{"compound": "AlGeTe", "space_group": "R-3m, no. 166", "method": "vdW-DF3-opt2", "enthalpy of formation [eV atom⁻¹]": -0.28}
{"compound": "CuSi2P3", "space_group": "Cc, no. 9", "method": "r²SCAN", "net magnetization [μB per atom]": 0.00}